CaAu6Ga2 (space group P-31m), neutral Ca(Ga), cell size N_atoms = 27
functional: r²SCAN
DOS near E_F (about ±0.4 eV): 0.332 states/eV per atom

Zr3Pd4Sb4 (space group P1), neutral V(Zr) (11-fold site), cell size N_atoms = 33
functional: HSE06
DOS near E_F (about ±0.4 eV): 0.328 states/eV per atom